Computed values

DFT-r2SCAN run on BaPt4Al4 [I4/m, No. 87] finished: ΔH_f = -1.03 eV per atom
HISS run on NaCdSbS3 [C2/c, No. 15] finished: theoretical band gap E_g = 2.97 eV
DFT-r2SCAN run on Y2Pd2Ga [P4/mbm, No. 127], neutral v_{Pd} defect, 30-atom cell, from the pure elements finished: defect formation enthalpy ΔH_f = 1.40 eV
DFT-PBEsol run on Co5Si [P4/mmm, No. 123], (101) face, 7.4 Å film finished: net magnetization = 1.13 μB/atom
DFT-HSE06 run on Be4B [P4/nmm, No. 129], neutral v_{B} defect, 40-atom cell finished: DOS within ~0.4 eV of E_F = 0.108 states/eV per atom
r2SCAN+SOC run on TaNbPd [P4/nmm, No. 129], (100) face, 4.9 Å film finished: theoretical band gap E_g = 0.00 eV
AM05 run on ordered In0.25Ga0.25Al0.5N [I-42m, No. 121], Mg_{Al} defect, 1 in 8 (remark: doubtful) finished: net spin magnetic moment per cell = 0.066 μ_B, largest atomic spin magnetic moment = 0.008 μ_B
DFT-PBEsol run on LaCoGe2Si [Fmm2, No. 42] finished: DOS within ~0.4 eV of E_F = 0.370 states/eV per atom, Hill shear modulus = 67.92 GPa, Hill-averaged Young's modulus = 169.7 GPa, Voigt-Reuss-Hill Poisson ratio ν_VRH = 0.249, isotropic aggregate V_P = 5.378 km s⁻¹, aggregate shear-wave velocity V_S = 3.107 km s⁻¹
r2SCAN+D3(BJ) run on HfNbSeSTe2 [P1] (remark: doubtful: the average over energy may be far from the value at the Fermi level itself, and can even change the other way) finished: DOS within ~0.4 eV of E_F = 0.467 states/eV per atom
DFT-PBEsol run on La2Ir4CoAs3 [P-4m2, No. 115], neutral v_{Ir} defect (site 1 of 3), 30-atom cell finished: DOS within ~0.4 eV of E_F = 0.633 states/eV per atom, spin polarization P close to the Fermi level = -21.75 %, net spin magnetic moment per cell = 5.664 μ_B, largest atomic spin magnetic moment = 1.649 μ_B
DFT-r2SCAN run on LuBi2O4At [P4/mmm, No. 123], Mg_{Bi} defect, 1 in 8 finished: theoretical largest energy gap near the Fermi level = 1.271 eV, theoretical ε(lowest unoccupied) − ε(highest occupied) = 0.000 eV
DFT-r2SCAN run on CoGaGe [P4/nmm, No. 129], (100) face, 11.8 Å film finished: E_vac − E_F = 4.84 eV
DFT-HSE06 run on W3Rh5 [Amm2], Re substituting for W (site 1 of 3), 1 in 12 finished: DOS within ~0.4 eV of E_F = 0.551 states/eV per atom
rVV10 run on H2VO3 [C2/c], Ta substituting for V, 25% Ta finished: net spin magnetic moment per cell = 4 μ_B, largest atomic spin magnetic moment = 1.052 μ_B
r2SCAN+SOC run on Cs2ThH2S4 [P-1, No. 2], (110) face, 9.8 Å film finished: electron affinity = 1.76 eV
DFT (LDA) run on Ti3Bi [Pm-3n, No. 223], neutral v_{Bi} defect, 32-atom cell finished: DOS within ~0.4 eV of E_F = 1.653 states/eV per atom
r2SCAN+D3(BJ) run on InBi4Se7 [P-3m1, No. 164], neutral v_{Bi} defect (site 2 of 2), 36-atom cell (remark: doubtful: the average over energy may be far from the value at the Fermi level itself, and can even change the other way) finished: DOS within ~0.4 eV of E_F = 0.394 states/eV per atom
DFT-r2SCAN run on BeZnSn2As4 [I-4, No. 82], (100) face, 5.7 Å film finished: theoretical band gap E_g = 0.60 eV
DFT-HSE06 run on CrAuF6 [R-3, No. 148], Mn_{Cr} defect, 1 in 4 finished: theoretical ε(lowest unoccupied) − ε(highest occupied) = 0.000 eV, net spin magnetic moment per cell = 5 μ_B, largest atomic spin magnetic moment = 3.109 μ_B
MACE-MPA-0 (machine-learned potential) run on Zr4NiGa [I422, No. 97] finished: Hill shear modulus = 31.98 GPa, Hill-averaged Young's modulus = 86.82 GPa, C11 = 139.2 GPa, C12 = 97.73 GPa, C13 = 77.00 GPa, C33 = 133.9 GPa
DFT-PBEsol run on Mg5Cu [P-62m, No. 189] finished: ΔH_f = 0.03 eV per atom
DFT-PBEsol run on Fe4RhPt [F-43m, No. 216] finished: DOS within ~0.4 eV of E_F = 1.113 states/eV per atom, spin polarization P close to the Fermi level = 30.63 %, largest atomic spin magnetic moment = 2.137 μ_B
r2SCAN+SOC run on ScPd3Au3 [R-3, No. 148], (0001) face, 9.3 Å film finished: DOS within ~0.2 eV of E_F = 0.402 states/eV per atom
rev-vdW-DF2 run on Hf2TiS4Se2 [C2/m, No. 12], 2D slab, 1 layer finished: electron affinity = 5.64 eV
DFT (LDA) run on Rb4Hg2O [C2/m, No. 12], (010) face, 4.2 Å film finished: E_vac − E_F = 2.33 eV
sX-LDA run on BaZnOS [Pca21], (110) surface, 10.2 Å film finished: electron affinity = 2.11 eV
DFT-HSE06 run on Zn2In3 [P63/mmc, No. 194], Al_{In} defect (10-fold site), 1 in 18 finished: DOS within ~0.4 eV of E_F = 0.333 states/eV per atom
SevenNet-l3i5 (machine-learned potential) run on Sb8Te3 [C2/m, No. 12], I_{Te} defect (6-fold site), 1 in 9 (remark: doubtful: it includes the strain energy of another functional's geometry) finished: substitution energy = -0.11 eV
DFT-HSE06 run on ordered In0.5Ga0.5P0.25As0.75 [C2, No. 5], Si_{P} defect, 1 in 4 finished: theoretical largest energy gap near the Fermi level = 0.820 eV, theoretical ε(lowest unoccupied) − ε(highest occupied) = 0.000 eV
DFT-HSE06 run on Y3ScRh4Te4 [P-43m, No. 215] finished: volume = 22.1 Å³ per atom
DFT-HSE06 run on hexagonal La2O3 [P-3m1, No. 164], Br_{O} defect (4-fold site), 1 in 27 finished: theoretical largest energy gap near the Fermi level = 4.408 eV, largest atomic spin magnetic moment = 0.049 μ_B; vs measured: undoped La2O3 (P-3m1): band gap 5.4 eV
DFT-PBEsol run on BaAg6In6 [C2/m, No. 12], neutral Ba_{In} defect (site 3 of 3), 26-atom cell finished: DOS within ~0.4 eV of E_F = 0.355 states/eV per atom